C5H5 adsorbate layer on the iridium (211) surface, 1.09 nm² cell / r²SCAN+rVV10//rev-vdW-DF2 (remark: not checked against measurements) / mean energy of formation per adsorbate from CH4(g) and H2(g) at 0.9 per nm² 3.54 eV / mean energy of formation per adsorbate from CH4(g) and H2(g) at 1.8 per nm² 3.67 eV / mean energy of formation per adsorbate from CH4(g) and H2(g) at 2.7 per nm² 3.93 eV / mean energy of formation per adsorbate from CH4(g) and H2(g) at 3.7 per nm² 4.52 eV
gas-phase bond fission of IrO2I2 yielding IrO2I + I / r²SCAN-D4//ωB97X-D3(BJ) (remark: not checked against measurements) / energy required to break the bond at T = 0 K 0.86 eV
[Cu(NH3)2(H2O)4]2+ cation in aqueous media, octahedral, doublet / B3LYP-D4/C-PCM with 12 explicit outer waters / d_av(Cu–N_ammine) 2.003 angstrom / d_avg(Cu–OH₂) 2.264 angstrom / number of H-bonds donated to outer-shell waters 9 / H-bond count with outer waters (solute as acceptor) 3
clean Al(100) surface after uptake of 6.3 F atoms/nm², removal of one surface atom as AlF3(g), 1.27 nm² cell / RPBE//r²SCAN+rVV10 (remark: not checked against measurements; a rebuilt layer, which a real surface needn't reach; an upper bound) / E_removal (easiest site found, any ligands from the surface) 1.19 eV
O-terminated TiN(111) (1 ML of O on the sites of the next N layer, with H on one third of the O atoms), O atom (bonded to Ti of the surface) of reacted N2O (split into N2 (with no bond to the surface) and O (on Ti)), coverage 1.08 per nm² / PBEsol ΔSCF on r²SCAN+rVV10 geometries (remark: its lab check passed, but had no case like this; an idealized termination; other products may be lower) / O 1s binding energy (referenced to the Fermi level, calibrated to one measured line) 529.29 eV
B2 IrAl (space group Pm-3m) / r²SCAN with spin–orbit coupling (remark: not checked against measurements) / ballistic-limit conductance per cross-sectional area, current crossing the (001) plane 0.306 ×10¹⁵ S/m² / ballistic-limit conductance per cross-sectional area, current crossing the (110) plane 0.291 ×10¹⁵ S/m² / ballistic-limit conductance per cross-sectional area, current crossing the (111) plane 0.293 ×10¹⁵ S/m² / mean ballistic G/A, averaged over all planes 0.295 ×10¹⁵ S/m²
(100)-(2×1) Si0.5Ge0.5 with one Cl on each dimer atom, etch step (*Si)GeCl3 → *SiCl + GeCl2(g) (GeCl2 leaving; once the site has reacted with 2 Cl2), at a site where one Ge atom starts bonded to Cl at 2.17, Cl at 2.17, Cl at 2.17, Si at 2.52 Å, 1.22 nm² cell / transition-state theory on rev-vdW-DF2//r²SCAN+rVV10 (remark: r2SCAN+rVV10 missed its lab check on barriers; includes the strain of a crowded layer; one random arrangement of the alloy) / log10 of the kinetic constant in s⁻¹ for going from an intermediate over the transition state at 25 °C 9.6 / log10 of the kinetic constant in s⁻¹ for going from an intermediate over the transition state at 250 °C 11.0 / log10 of the kinetic constant in s⁻¹ for going from an intermediate over the transition state at 600 °C 11.8
reaction SiBr* + H* → HBr* + Si* on Si-terminated C54-TiSi2(111) / harmonic transition-state theory on rev-vdW-DF2 (remark: this method missed its lab check on barriers; only an estimate, as no saddle converged) / log10 of the forward rate coefficient in s⁻¹ per surface site at 200 °C, for unit coverages of the reactants -1.9 / log10 of the forward rate coefficient in s⁻¹ per surface site at 300 °C, for unit coverages of the reactants 0.8 / log10 of the forward rate coefficient in s⁻¹ per surface site at 400 °C, for unit coverages of the reactants 2.7
OH-terminated α-Al2O3(0001) with 15.3 bridging OH nm⁻², band of the C-C stretch of CH3 bonded to C (one mode per cell) at the reacting site after the step O-H* + Hf(MeCp)2Me(OMe) → O-Hf(MeCp)2(OMe)* + CH4, 1.4 nm² cell / r²SCAN+rVV10 (remark: not checked against measurements; the product may have lower forms) / surface-normal component of the infrared intensity per cell 0.0 km/mol
first transition state in the aqueous cleavage of the Si-N bond of Si(NHSiH3)(OSiH3)(OH)-NHSiH3 (a cluster model of silicon oxynitride) by acid hydrolysis with H3O⁺, 3 further explicit waters, etchant at 1 mol/L, associative path; at this point: Si-O forms / B3LYP-D4/C-PCM / interatomic distance r(Si-N) for the bond to the departing group 1.894 angstrom / imaginary-mode frequency ν_i (magnitude) 115 cm-1 / r(Si–O, forming) 2.427 angstrom / bond angle between the attacking and departing groups 175 °
Y-doped ferroelectric HfO2 (Pca21, 6.25% cation substitution, 1.56% of O sites vacant for charge compensation) with dopants filling adjacent (001) cation planes one after another, stress-free, Hf30Y2O63 cell / PBEsol (remark: not checked against measurements) / bulk modulus (Voigt–Reuss–Hill average) 214 GPa / VRH shear modulus 105 GPa
gas-phase dissociative ionization e⁻ + SnCl2(OEt) → SnCl(OEt) + Cl⁺ + 2 e⁻ / ωB97M-V//ωB97X-D3(BJ) (remark: not checked against measurements) / 0 K thermochemical threshold energy 14.79 eV
monoclinic ZrO2, interstitial oxygen paired with a germanium atom occupying a zirconium lattice site (O_i–Ge_Zr), charge +2, on the O site with 3 Zr at 2.05 to 2.16 Å / r2SCAN / net atomic charge from Bader analysis for one Zr atom 3.6 Å from the center of the defect 2.68 e / net atomic charge from Bader analysis for one O atom 3.7 Å from the center of the defect -1.33 e / net atomic charge from Bader analysis for one Zr atom 4.0 Å from the center of the defect 2.68 e
amorphous In-Ga-Zn oxide (In:Ga:Zn = 2:1:2), O atom (bonded to 3 In and 1 Ga; 3.02 Å from the defect) at an O vacancy holding one H (charge +1; as H on metal; the missing O was bonded to 3 In and 1 Ga; nearest metals Ga at 1.9 Å, In at 2.2 Å, In at 2.4 Å, In at 2.5 Å and Ga at 3.4 Å) / LAK on r²SCAN geometries (remark: such values missed their lab check; a learned potential made the glass) / ¹⁷O QCC (C_Q) -2.00 MHz
low-density a-InGaZnO4 model with ρ = 5.53 g·cm⁻³, Zn atom (bonded to 4 O at 1.90 to 2.10 Å), defect-free, quenched sample 7 / r2SCAN (remark: such values missed their lab check; a learned potential made the glass) / ⁶⁷Zn NQCC (C_Q) 24.7 MHz / electric field gradient asymmetry parameter 0.65
SiI on Si/Mo(110) at an Si precoverage of 16.9 atoms/nm², 1.12 nm² cell / rev-vdW-DF2 (remark: the surface itself rearranges) / net charge of the adsorbed species by Bader analysis -0.04 e / adsorbate-induced work function change 0.14 eV / largest harmonic frequency of the adsorbed species 376 cm-1